Q: What does r²SCAN give for LiAgB₂O₄ (I4̄, tetragonal)?
A: The volume is 8.5 Å³ per atom.

Task: estimate the OFR2 result for TaIr₂Cu (I4/mmm, tetragonal) (biaxially strained by +1.6% in the (001) plane).
Answer: volume 14.5 Å³ per atom

Q: What does HISS give for KSeO₄ (P1̄, triclinic)?
A: The volume is 17.9 Å³ per atom.

Task: estimate the PET-OMAD-S (machine-learned potential) result for Cu₆ZnAl (P6̄m2, hexagonal).
Answer: volume 11.9 Å³ per atom

Q: What does SCAN+rVV10 give for TaPd₂Al (P4/mmm, tetragonal)?
A: The volume is 14.7 Å³ per atom.

Task: estimate the rev-vdW-DF2 result for SnSi₂Ge₂ (Cm, monoclinic) (at p = 1.5 GPa).
Answer: volume 24.2 Å³ per atom

Q: What does optPBE-vdW give for LaYLuF₃Br₆ (Cm, monoclinic)?
A: The volume is 30.3 Å³ per atom.

Q: What does GFN1-xTB (tight binding) give for wurtzite BeTe?
A: The volume is 21.4 Å³ per atom.

Q: What does LDA give for CsCl-type FeSi (biaxially strained by -2% in the (110) plane)?
A: The volume is 9.8 Å³ per atom.

Task: estimate the PBEsol result for BeCd2Hg2Te5 (P1).
Answer: volume 31.3 Å³ per atom

Q: What does vdW-DF2 give for Ge2BiGaTe5 (Cm)?
A: The volume is 37.2 Å³ per atom.

Task: estimate the r²SCAN result for TaPt (P4/nmm, tetragonal).
Answer: volume 16.7 Å³ per atom